| formula | symmetry | case | theory | remark | result |
|---|---|---|---|---|---|
| CoSnCl6 | R3 | - | rev-vdW-DF2 | - | mean density of states in a window of roughly ±0.2 eV centred on EF 0.816 states/eV per atom; spin polarization near the Fermi level -99.82 %; maximum local spin moment 2.460 μB |
| WRuN | P4/nmm | (100) surface, 5.7 Å film | PBE | doubtful: the cells may differ in a second way, such as a distortion that only some of them made, so their differences needn't come from the stated change | mean density of states in a window of roughly ±0.2 eV centred on EF 0.866 states/eV per atom |